Calculated properties

Q: What does DFT-r2SCAN give for NaO2Cl in C2/c, no. 15 (uniaxial strain ∥ [001]: +0.5%)?
A: The lowest optical phonon at the zone centre (negative if imaginary) is 78.46 cm⁻¹, the mean electronic relative permittivity is 2.545 and the long-wavelength refractive index (mean over directions) is 1.595.

Q: What does MACE-MPA-0 (machine-learned potential) give for CrLi8 in I4/mmm (remark: doubtful: it relaxed to a cell whose proportions differ from the given one's by over 8%)?
A: The lowest optical phonon at the zone centre (negative if imaginary) is 104.9 cm⁻¹.

Task: estimate the DFT-HSE06 result for Na3ClBr2 in P-3m1, no. 164.
Answer: lowest optical phonon at the zone centre (negative if imaginary) 59.00 cm⁻¹

Task: estimate the HSE06+D3 result for Li2H6PtO6 in P-3, no. 147 ((0001) plane strained biaxially by -1.5%).
Answer: lowest optical phonon at the zone centre (negative if imaginary) 162.4 cm⁻¹

Q: What does PET-OMat-S (machine-learned potential) give for MnGe4S2Se3 in R3m, no. 160 (remark: not the ground state)?
A: The lowest optical phonon at the zone centre (negative if imaginary) is 28.72 cm⁻¹.

Q: What does MACE-MPA-0 (machine-learned potential) give for Hf3Si2 in P4/mbm, no. 127 (under biaxial strain of -3% in the (110) plane, other dimensions fixed)?
A: The lowest optical phonon at the zone centre (negative if imaginary) is 94.45 cm⁻¹.

Q: What does DFT-r2SCAN give for ZrO2 (zirconium dioxide) in Pbca, no. 61?
A: The lowest optical phonon at the zone centre (negative if imaginary) is 98.83 cm⁻¹, the mean electronic relative permittivity is 4.430 and the long-wavelength refractive index (mean over directions) is 2.105.
In experiments on ZrO2 (phase not stated), the electronic permittivity is 4.8 (from refractive index squared) and the refractive index is 2.1 (at 633 nm).

Task: estimate the revPBE0 result for AlNbO4 (aluminium niobate) in Pnc2, no. 30.
Answer: lowest optical phonon at the zone centre (negative if imaginary) 145.4 cm⁻¹

Q: What does rev-vdW-DF2 give for PbBr3 in C2/m (+2.25% shear strain between [100] and [010])?
A: The lowest optical phonon at the zone centre (negative if imaginary) is 24.79 cm⁻¹.

Task: estimate the DFT-r2SCAN result for Cu2MgGeTe4 in I-42m, no. 121 ((001) plane strained biaxially by +3%).
Answer: lowest optical phonon at the zone centre (negative if imaginary) 50.85 cm⁻¹

Q: What does DFT-r2SCAN give for PdOsAs in F-43m, no. 216?
A: The lowest optical phonon at the zone centre (negative if imaginary) is 190.1 cm⁻¹.

Task: estimate the PET-OMAD-S (machine-learned potential) result for HgWN2 in P63/mmc.
Answer: lowest optical phonon at the zone centre (negative if imaginary) -34.06 cm⁻¹